Within PBEsol on HSE06 geometries, Ca on Al's site next to Ge on Al's site in alpha-Al2O3 (R-3c) (charge +1, spin 1/2, about C1 symmetry, nucleus: Ca with 6 O at 2.06 to 2.37 Å, part of the defect, 4.08 Å from the atom with the most spin) is found to have a C<sub>Q</sub>(⁴³Ca) of -5.13 MHz and a spin-up minus spin-down electron count in the atom's Voronoi cell of 0.017 electrons.